DFT results

formula, symmetry, case, theory, remark, result
CW, No. 187, "vacancy-mediated Ta diffusion, substitutional on the W site, paired with a W vacancy, chemical potentials limited by the elemental phases or spontaneous vacancy formation, competing compounds neglected", RPBE on r2SCAN geometries, the same calculation in r2SCAN missed its lab check; diffusion in real samples may be far faster, activation energy of diffusion with equilibrium vacancies (W-rich) 9.64 eV; activation energy of diffusion with equilibrium vacancies (C-rich) 9.23 eV
θ-Al2O3, C2/m, "N on O's site next to a vacancy of Al, charge 0, spin 1, on the Al site with 4 O at a mean 1.77 Å and the O site with 3 Al at a mean 1.83 Å, about Cs symmetry, nucleus: O with 4 Al at 1.84 to 1.99 Å, 2.55 Å from the atom with the most spin, mean of 2 alike", DFT-HSE06, -, isotropic ¹⁷O hyperfine coupling a -4.43 MHz; axial ¹⁷O hyperfine coupling b (A∥ = a + 2b) -1.89 MHz; quadrupole coupling eQVzz/h of ¹⁷O -1.01 MHz; field-gradient asymmetry η 0.20; net spin on the atom (in its Voronoi cell) 0.020 electrons; net s spin on the atom (in its PAW sphere) 0.001 electrons
GaSb, No. 216, "(111)[11-2] shear at a constant hydrostatic pressure of 8 GPa, other stress components relaxed, stress and strain relative to the hydrostatic state", RPBE, not checked against measurements, ideal shear strength (first peak of the true stress) 2.66 GPa; engineering shear strain at the peak stress 17.5 %
4H-CSi, -, "Al–Al complex (Al_Si–Al_Si), both on k sites of Si, spin moment 2 μB in charge state 0 and 1 μB in charge state -1, metastable in charge state -1", HISS, "the spin is unsure; from an extrapolated curve; such barriers missed their lab check, and real ones can be far lower", classical capture barrier from the configuration-coordinate curves (hole capture at charge -1) 0.00 eV
single Mo atom adsorbed on a pseudomorphic Zn bilayer on Cu(100), -, -, r2SCAN+rVV10, "not checked against measurements; the search for paths was incomplete; a lower site may have been missed; the adatom is metastable, as it's lower once it enters or rearranges the surface; it may sink or react before it hops; a saddle lies slightly off the traced path; the adatom is partly embedded, or the surface buckles under it; probably depends on the cell's size; functionals disagree on its spin; the added element's arrangement is assumed", hopping diffusion barrier in the easiest direction 0.195 eV; hopping diffusion barrier in the second easiest direction 0.352 eV; barrier for exchange with a surface atom 0.099 eV
one additional He atom incorporated in an amorphous WSi2 matrix, -, "one amorphous cell, bottleneck saddle of the minimum-barrier percolation path, Si 1.68 Å, Si 2.10 Å, W 2.92 Å nearby, zero-point energy excluded", PBEsol on rescaled r2SCAN geometries, not checked against measurements; for H in metallic glasses such barriers are mostly above the measured ones; a learned potential made the glass, "activation energy of permeation (per atom, from He gas) 3.82 eV; activation energy of diffusion 2.64 eV"
"GaMe3 adsorbed on Si(100)-(2×1), with one Br on each dimer atom", -, "coverage 0.85 per nm², reacted: split into GaC2H6Br (with Br from the surface, unbound) and CH3 (on Si), 1 Ga-C bond opened", HSE06-D3//r2SCAN+rVV10, not checked against measurements; other products may be lower, reactive adsorption energy from the gas (negative if exothermic) -1.35 eV
AlCTi2, No. 194, "vacancy-mediated Sb diffusion, substituting for Al, as a complex with a vacant Al site", optB86b-vdW on r2SCAN geometries, the same calculation in r2SCAN missed its lab check; diffusion in real samples may be far faster, activation energy of diffusion with equilibrium vacancies (against bulk Al) 3.63 eV
the gas-phase protolysis Ni(tmeda)ClF + HF → Ni(tmeda)F2 + HCl, -, tmeda: tetramethylethylenediamine, collision-limit rate theory on PW6B95-D3(BJ)//ωB97X-D3(BJ), "the same calculation in ωB97M-V missed its lab check on rates; no saddle was found, and the real rate may be far lower", "log10 of an upper bound on the rate constant in cm³ molecule⁻¹ s⁻¹ (100 °C, high-pressure limit) -17.5; log10 of an upper bound on the rate constant in cm³ molecule⁻¹ s⁻¹ (200 °C, high-pressure limit) -15.7; log10 of an upper bound on the rate constant in cm³ molecule⁻¹ s⁻¹ (300 °C, high-pressure limit) -14.5; log10 of an upper bound on the rate constant in cm³ molecule⁻¹ s⁻¹ (400 °C, high-pressure limit) -13.7"
C-doped Σ3 (111)[1-10] coherent twin grain boundary of fcc Ir, -, "interstitial impurity, 1.3 impurity atoms per nm²", r2SCAN + Landauer transport, this method missed its lab check on pure metals' clean boundaries; the solute hardly binds there; the solute's site lies off the boundary plane; may not be converged, specific resistance added to the clean boundary's 0.0352 fΩ m²; specific resistance 0.133 fΩ m²; mean electron reflection probability 20.1 %; Landauer conductance per area 1.512 ×10¹⁵ S/m²
single Ni atom adsorbed on Al(111) at a biaxial strain of −1.5%, -, -, RPBE, the same calculation in r2SCAN+rVV10 missed its lab check on metal adatoms, adsorption energy from the free atom (negative if bound) -3.606 eV
amorphous SiO2 with one OH group to six Si (modelled as Si36O75H6), -, "one NH3 molecule, at one cell's bottleneck, in a ring of 11 Si and 11 O atoms, centred 2.21 Å from the nearest atom of the undisturbed glass, closest contact H to O 2.02 Å", transition-state theory on r2SCAN+rVV10, not checked against measurements; the glass is a bond-switching model; may hold only below about 10^-1 Pa; a lower path may be missing; uncertain by an order of magnitude or more; a real film may be far more permeable, "log10 of the permeability in mol/(m s Pa) (that cell's, dilute gas, 25 °C) -22.9"
B1 PbSe, -, Hf-for-Pb substitution (Hf_Pb), r2SCAN+rVV10 with HSE06 band edges + a hydrogenic model with r2SCAN's band mass, "spin-orbit coupling matters here, and is left out; less sure for a partly filled d or f shell; this method missed its lab check", transition level above valence band (+2/+1) 0.72 eV; transition level below conduction band (+2/+1) 0.00 eV; transition level above valence band (+1/0) 0.72 eV; transition level below conduction band (+1/0) 0.00 eV
bixbyite In2O3, No. 206, "N–Zn complex (N_O–Zn_In), charge -1, spin 1/2, on the In site with 6 O at a mean 2.19 Å, about C1 symmetry, nucleus: In with 1 N at 2.16 Å and 5 O at 2.18 to 2.24 Å, 2.16 Å from the atom with the most spin", PBEsol on HSE06 geometries, "the sign means little, as η is near 1", quadrupole coupling eQVzz/h of ¹¹⁵In -170 MHz
isolated Zr adatom at the A step of stepped Co(0001) (square microfacet), -, -, transition-state theory on r2SCAN+rVV10 with RPBE's prefactor, "this method missed its lab check on barriers; the prefactor is assumed, and may be tenfold off", rate per path of descending the step by exchange (25 °C) 0.012 s⁻¹; rate per path of descending the step by exchange (100 °C) 8.4 s⁻¹; rate per path of descending the step by exchange (250 °C) 15000 s⁻¹; rate per path of descending the step by exchange (400 °C) 980000 s⁻¹
bare rutile SnO2(110), -, "ordered monolayer of the amine C4H11N (R-NH2 → RNH2*, R = butyl), molecular coverage 4.66 nm⁻², 2 per periodic cell", rev-vdW-DF2, this kind of calculation missed its lab check; sensitive to the slab's thickness; such changes were mostly too negative; not every molecule is bonded to the surface, "change in work function on coating (the step in the vacuum level, with no band bending) -2.16 eV"